Simulation summary

* Al-site Si at the coincidence interface of RhAl(110) on O-terminated α-quartz SiO₂(0001), one solute atom per 1.25 nm², matched at 10:6 surface cells, rotated by 0°, SiO2 strained by 0.9% and -1.1%: RPBE (remark: not checked against measurements; an idealized interface, with no sites tried inside the SiO2; the partner has distorted) solute segregation energy to the energetically preferred site from a substitutional site in bulk RhAl (negative if bound) -0.75 eV
* Ni substituting for Al at the Σ3 (111)[11̄0] symmetric tilt grain boundary in RhAl with the CsCl structure, substituting on the most compressed Al site, one solute atom per 0.61 nm²: r²SCAN (remark: not checked against measurements) segregation energy relative to a substitutional site in bulk RhAl (negative = favorable segregation) 0.10 eV